α-AlF₃(011̄2) at the pentacoordinated surface site, reaction Al* + 3 F* + PMe3(g) → Al vacancy + AlF3(PMe3)(g) at a top Al atom (originally bonded to 5 F), 1.92 nm² supercell | rev-vdW-DF2//r²SCAN+rVV10 (remark: not checked against measurements) | overall reaction energy per atom removed: 3.25 eV
monoclinic hafnium(IV) oxide (No. 14), nickel at an interstitial site, charge +2, atom: O with 1 Ni at 1.85 Å and 3 Hf at 2.14 to 2.20 Å, 1.9 Å from the defect | r²SCAN ΔSCF (remark: such values missed their lab check) | core-level O 1s binding-energy shift (relative to the same site in the perfect crystal): 1.19 eV | core-level O 1s binding-energy shift (relative to the mean over O's sites in the perfect crystal): 0.95 eV | initial-state part of the O 1s shift (relative to the same site in the perfect crystal): 1.35 eV | final-state (screening) part of the O 1s shift (relative to the same site in the perfect crystal): -0.16 eV
SiI₂N(C(CH₃)(NCH₃))(CH₃)_ad → Me-amd_ad + SiI₂_ad at the (011) surface of IrSi (Si-terminated, axis convention b < a < c), Me-amd: N,N'-dimethylacetamidinate | optB88-vdW//rev-vdW-DF2 (remark: not checked against measurements) | reaction energy (each species adsorbed separately): -0.34 eV
bare Mo(110) slab, reaction SiMe2(NMe2)2 → SiMe2(NMe2)* + NMe2* (SiMe2(NMe2)2 = bis(dimethylamino)dimethylsilane), surface cell area 1.12 nm² | RPBE//r²SCAN+rVV10 (remark: not checked against measurements) | reaction energy (from the separated reactants to the adsorbed products): 0.18 eV
beta-tantalum heminitride, r2SCAN lattice parameters and atomic positions | PBEsol | product ρλ of resistivity and mean free path (constant mean free path, along a): 22.3 ×10⁻¹⁶ Ω m² | product ρλ of resistivity and mean free path (constant mean free path, along c): 10.4 ×10⁻¹⁶ Ω m² | product ρλ of resistivity and mean free path (constant mean free path, from the conductivity's mean over directions): 16.1 ×10⁻¹⁶ Ω m²
amorphous InGaZnO₄ with a surface OH density of 6.9 nm⁻², surface O atom (bonded to H and Ga, and to Si of the adsorbate; donating an H bond to O; 0.4 Å above the adsorbate-free surface's top heavy atom) beside intact adsorbed SiH2Cl2, adsorption density 0.86 nm⁻² | PBEsol ΔSCF on r²SCAN+rVV10 geometries (remark: its lab check passed, but had no case like this; one small patch, and a learned potential made the glass; the surface is metastable, as it has a lower form; at best metastable, as a reacted form is lower) | core-level O 1s binding energy (from the vacuum level of the adsorbate-free surface, calibrated to one measured line): 537.50 eV | core-level O 1s binding-energy shift (relative to the substrate's own line): 2.86 eV
H-covered In0.5Ga0.5P(001)-2×2, band of the P-H stretch of PH bonded to Ga, In and P (one mode per cell) at the reacting site before the step PH3(g) + H* → PH2* + H2(g) (at a surface P atom; with one H on each dimer), 1.3 nm² surface cell | r²SCAN+rVV10 | harmonic wavenumber: 2398 cm-1 | anharmonic wavenumber (Morse estimate): 2305 cm-1 | harmonic wavenumber with D in place of H: 1723 cm-1
amorphous indium gallium oxide (In:Ga = 1:5) with self-trapped holes forming a peroxide defect of charge +2, on atoms within a few Å of an O site at the top of the valence band, originally bonded to Ga at 1.77 Å, Ga at 1.81 Å | HISS (remark: a learned potential made the glass; not checked against measurements, and a related check on crystals missed; a single hole may be bound too weakly; one site in one model) | effective correlation energy U: -0.60 eV
H-terminated Si(001)-(2×1) with rebonded SB steps, reaction Si3H8(g) + H* → Si2H5* + SiH4(g) (exchange with a surface group; the molecule's Si atom gives one of its own H atoms to the leaving group, and takes the surface's) at a surface Si atom that is rebonded to a step, 4.73 nm² supercell | ωB97M-V//r²SCAN+rVV10 with a CCSD(T) cluster correction (remark: not checked against measurements) | activation barrier (from the adsorbed state): 1.87 eV | transition-state energy (relative to the separated reactants): 1.30 eV | reverse barrier (from the adsorbed products): 2.11 eV | overall barrier (largest rise from any state to a later one, desorption included): 1.87 eV
C (Fd-3m), N on C's site | r²SCAN with HSE06 band edges (remark: this method missed its lab check) | highest stable charge: 1 e | lowest stable charge: -1 e
4H-carborundum, vacancy on the carbon sublattice complexed with a germanium atom occupying a silicon lattice site, 4H polytype, charge +1, spin 1/2, on the hexagonal site of Si and the quasi-cubic site of C, about Cs symmetry, nucleus: Si with 3 C at 1.85 to 1.90 Å, with the most spin, mean of 2 alike | PBEsol on HSE06 geometries | net spin on the atom (in its Voronoi cell): 0.147 electrons
isolated system of one neutral lithium atom and one neutral niobium atom, zero of energy at infinitely separated atoms, lowest electronic state obtained | scalar-relativistic CCSD(T) (remark: not checked against measurements; less sure, as one determinant describes the pair poorly) | interaction energy (2.2 Å apart): -0.917 eV
Ta(NMe2)5 adsorbed on α-cristobalite SiO2(101) with 4.9 Si-CH3 per nm², molecularly adsorbed at 0.61 per nm² | r²SCAN+rVV10 | deformation energy of the surface: 0.02 eV | deformation energy of the adsorbate: 0.01 eV | interaction energy of the deformed adsorbate and surface: -0.64 eV | nonlocal dispersion term of the adsorption energy: -0.51 eV
clean TiN(100) surface, reaction butanal → C4H7O* + H* (by C-H scission, with the H going to the surface's N), surface cell area 1.16 nm² | r²SCAN+rVV10 (remark: this method missed its lab check on barriers; the path was followed in a higher electronic state) | activation barrier (from the adsorbed state): 1.29 eV | transition-state energy (relative to the separated reactants): -0.30 eV
vacuum-separated HfO₂ (1̄11) slab containing 6 cation layers and constructed from the monoclinic structure (space group P21/c), bare, doped with 1 Y for Hf and 1 interstitial H per 44 Å² cell, dopants in the outermost cation layer | one-shot HSE06 on r²SCAN+rVV10 orbitals and geometries (remark: not checked against measurements) | solution energy (taking up bixbyite Y2O3 and H2O and giving off monoclinic HfO2): -1.620 eV per Y
a single Cu adatom on Ta(110) with In in a quarter of its top layer | PBEsol (remark: not checked against measurements; the added element's arrangement is assumed) | hopping diffusion barrier in the easiest direction: 0.773 eV